Within r2SCAN with the gap of HSE06, with independent particles, trigonal strontium zinc niobate (Sr3ZnNb2O9) (P-3m1) is found to have a highest principal refractive index at 450 nm of 2.17. wolframite-type MgWO4 (P2/c) was studied in r2SCAN with the gap of HSE06, with independent particles, where its highest principal refractive index at 450 nm equals 2.24.